Simulation summary

crystal  system  functional  remark  result
F⁻-mediated splitting of GeH2(SiH3)-OH (SiGe model cluster) at its Ge–O bond under aqueous conditions  3 additional explicit water molecules, 1 M etchant, associative mechanism  LC-ωPBE-D3(BJ)/SMD//B3LYP-D4  this method missed its lab check; the change with temperature is unreliable; rough, as its top isn't a saddle  log10(k_Eyring/s⁻¹) per bond at 80 °C with 1 mol/L etchant -1.9
adsorbed CCHCCH(O)CH2CH2CC on Ir(100)  -  rev-vdW-DF2  this method missed its lab check  formation energy taking CH4(g), H2O(g) and H2(g) as reference states 7.01 eV
aqueous [In(C6H5N3)2(H2O)4]³⁺  octahedral, singlet, ligand bound by 2 ring N, protonated at ring N ×2; ligand, in any protonation state: benzotriazole  B3LYP-D4/C-PCM with 12 explicit outer waters  -  mean coordination bond length ⟨In–N(ring)⟩ 2.250 Å; mean In–O(aqua) distance 2.200 Å; number of solute–outer water hydrogen bonds with the solute as donor 10; number of HOH···solute hydrogen bonds from the outer waters 1
an extra Ag atom in fluorosilicate glass (SiOF) with 7% F  mean over cells' lowest sites  HSE06 on r2SCAN geometries  not checked against measurements; the glass is a bond-switching model  charge-state transition level (1+/0) referenced to the VBM 5.01 eV; charge-state transition level (0/1−) referenced to the VBM 6.46 eV
SnSSe over HfSe2 (Se, Sn and S planes from the bottom up) at the AbC AcB/AbC BaC midpoint stacking  atomic planes listed from the bottom, A/B/C for anions, layers strained to share one in-plane unit cell  rev-vdW-DF2  not checked against measurements  electrostatic potential step Δφ across the slab (vacuum above minus below) -333.6 mV
H–Si(110) (one H on each surface Si)  ordered monolayer of the alkyne C8H6 (Si-H* + R-C≡CH → Si-CH=CHR*, R = phenyl), 3.19 molecules/nm², 2 per cell  rev-vdW-DF2  this kind of calculation missed its lab check  molecular layer thickness, taken as the vertical distance from the uncoated surface's top atom to the layer's top atom, H not counted 6.0 Å
Al(CH3)2 adsorbed on the Al/Ru-terminated RuAl(110) surface  -  rev-vdW-DF2  some starts fell apart, so it may be short-lived  nearest surface Ru distance from adsorbate Al 2.44 Å; shortest Al(adsorbate)–Al(surface) bond length 2.89 Å; nearest surface Ru distance from adsorbate C 2.31 Å; longest Al–C bond in the adsorbed species 2.25 Å; carbon–hydrogen bond length in the adsorbate 1.10 Å
shorted FeCAP made of (001)-oriented Pca21 Hf0.5Zr0.5O2 and W(110) electrodes  8 cation layers thick, ordered cation sublattice, bcc W matched to the film's in-plane cell, single-domain model with abrupt interfaces, polarization taken relative to cubic fluorite, Pt-substituted first electrode plane at the top interface, polarization pointing away from that interface  PBEsol on r2SCAN+rVV10 geometries  not checked against measurements; an electrode reconstructed  ΔΦ_B,n,top relative to the unmodified interface 0.67 eV
a-Si3N4 with NH2 and NH surface densities of 4.3 and 4.3 nm⁻²  band of the rock of NH2 bonded to Si (mixed with the Si-N stretch of NH2 bonded to Si; the lower in wavenumber of 2 such; 3 modes per cell) at the reacting site before the step N-H* + SiMe3(NMe2) → N-SiMe3* + HNMe2, lateral cell size 1.2 nm²  r2SCAN+rVV10  not checked against measurements; one small patch, and a learned potential made the glass  infrared intensity I_⊥ (per cell, field perpendicular to the surface plane) 34 km/mol
bare monoclinic HfO2(-111) substrate  ordered monolayer of the carboxylic acid C12H25NO2 (R-COOH → RCOO* + H*, R = 11-aminoundecyl, H* on a surface anion), 2.29 molecules/nm², 1 per cell  optB88-vdW on rev-vdW-DF2 geometries  not checked against measurements  ΔE_rxn per molecule (vs uncoated surface + gas, negative if favourable) -3.85 eV
SiOCN (amorphous, 11 at% H, model formula Si40O40N18C10H14)  reaction Si-O + HBr → Si-Br + H-O of one molecule with one Si-O bond, in the transition state, for a 1.62 Å bond chosen as representative, where the Si under attack is bound to 3 O and 1 N and the departing O to 2 Si at 120° to the bond  r2SCAN+rVV10  the glass is a bond-switching model; the highest of 2 saddles; the attacked bond doesn't fully break; the search may have missed a lower form  Bader charge on the attacked Si atom 3.11 e; Bader charge on the leaving O atom -1.56 e; net atomic charge of the molecule's Br from Bader analysis -0.67 e; Bader charge of the transferred hydrogen 0.65 e
an extra Ir atom in amorphous Ga2O3  mean over cells' lowest sites  r²SCAN  not checked against measurements; a learned potential made the glass  charge-state transition level (3+/1+) referenced to the VBM 1.54 eV